DFT results

Task: estimate the r2SCAN result for Sr4Ag (Fdd2) (remark: doubtful: it includes the strain energy of another functional's geometry).
Answer: energy of formation -0.08 eV per atom

Task: estimate the HSE06 result for Ca₅Zn₄Ga (101) (P4/mmm) (film thickness 14.2 Å).
Answer: density of states within about 0.2 eV of the Fermi level 0.515 states/eV per atom

Task: estimate the r2SCAN+rVV10 result for a neutral Ti vacancy (5-fold site) in Ti3SiO8 (Cm) (36-atom cell).
Answer: net spin moment of the cell 4 μB and largest spin moment on one atom 1.413 μB

Q: What does r2SCAN give for Sr₂RuH₆ (Fm3̄m)?
A: The shear modulus (Hill average) is 34.73 GPa, the Young's modulus (Hill average) is 85.45 GPa, the elastic constant C11 is 109.5 GPa, the elastic constant C12 is 24.41 GPa, the elastic constant C44 is 30.33 GPa and the Poisson's ratio (Hill average) is 0.230.

Task: estimate the HSE06+D3 result for Te substituting for Se in SiSe2 (C2/m) (1 in 24).
Answer: lattice constant a 5.933 Å, lattice constant b 10.49 Å, lattice constant c 5.877 Å, mean distance from the doped site to its 2 nearest neighbours 2.493 Å and change in volume per atom 1.205 %

Task: estimate the PBEsol result for a slab model of the (112̄0) surface of YAu₂In (roughly 9 angstroms thick, using the ordered phase's crystallographic axes, outermost gold atoms replaced by palladium).
Answer: mean distance to the nearest neighbour 2.781 Å, height between the outermost atoms 7.359 Å and distance from a replaced site to the nearest atom of the rest of the film 2.690 Å

Task: estimate the HSE12 result for a slab model of the (100) surface of Cs₂MoOF₅ (roughly 10 Å in thickness, a {110} face of the cubic parent, outermost fluorine substituted with bromine).
Answer: electron affinity 3.60 eV

Q: What does PBEsol give for La2Zn6Ge3 (P-62m)?
A: The density of states within about 0.4 eV of the Fermi level is 0.174 states/eV per atom.

Q: What does r2SCAN+D3(BJ) give for In5Ga3Te4Se4 (Cm)?
A: The computed smallest direct gap is 0.604 eV.

Q: What does rVV10 give for a 2D sheet of AlAsSiS (P3m1) (3 monolayers)?
A: The hole mass (harmonic mean over directions) is 0.188 m_e.

Q: What does HSE06 give for RhAuGa₃ (110) (C2/m) (film thickness 13.1 Å) (remark: doubtful: it includes the strain energy of another functional's geometry)?
A: The surface energy is 0.84 J/m².

Task: estimate the HSE06+D3(BJ) result for Sb substituting for S in Zr5S2Se8 (P-1) (1 in 4).
Answer: computed gap between filled and empty levels 0.000 eV

Task: estimate the r2SCAN+SOC result for a Ga dopant on an Al site in Nb₆WAl (Pm3̄) (on 1 of 4 sublattice sites) (remark: doubtful: it includes the strain energy of another functional's geometry).
Answer: substitution energy -0.09 eV

Task: estimate the PBE0 result for orthorhombic-II hafnium dioxide.
Answer: computed widest gap near the Fermi level 5.594 eV and computed gap between filled and empty levels 5.594 eV
Measurements on HfO2 (phase not stated) find a band gap of 5.8 eV (approximate value).

Task: estimate the PET-MAD-S 1.6 (machine-learned potential) result for Cu3Au-type Pt₃In (111) (film thickness 11.5 Å).
Answer: surface energy 1.40 J/m²

Task: estimate the PBEsol result for a Zn dopant on a Pd site (next to 6 Ag, 4 Pd and 2 Sn) in Pd₃Ag₂Sn (P2/m) (on 1 of 12 sublattice sites).
Answer: density of states within about 0.4 eV of the Fermi level 0.350 states/eV per atom

Task: estimate the r2SCAN result for Sc₅Pd₄Zn (110) (P4/mmm) (film thickness 9.2 Å) (remark: doubtful).
Answer: density of states within about 0.2 eV of the Fermi level 0.616 states/eV per atom

Task: estimate the MACE-MPA-0 (machine-learned potential) result for V substituting for Ti in TiCo4Au (F-43m) (1 in 4).
Answer: substitution energy 1.15 eV

Task: estimate the r2SCAN result for Hf₂MnIn (110) (P4/mmm) (film thickness 8.9 Å).
Answer: density of states within about 0.2 eV of the Fermi level 0.613 states/eV per atom

Q: What does r2SCAN give for a neutral Pd vacancy in SrPd2ZnGa (I-4m2) (25-atom cell, from the pure elements)?
A: The defect formation energy is 1.57 eV.

Task: estimate the PBEsol result for a neutral Au-on-Ca antisite in CaAuAl (P31m) (27-atom cell).
Answer: density of states within about 0.4 eV of the Fermi level 0.508 states/eV per atom

Task: estimate the PBEsol result for MgGa₂Te₄ (101) (I4̄2m) (film thickness 10.7 Å).
Answer: ionization potential 5.28 eV

Task: estimate the r2SCAN result for SrCa₂Te₃ (101̄0) (P3̄m1) (film thickness 11.8 Å).
Answer: surface energy 0.94 J/m²

Q: What does r2SCAN+SOC give for the (110) surface of Sr2Ca2Mg (I4/mmm) (8.8 Å film)?
A: The surface energy is 0.47 J/m².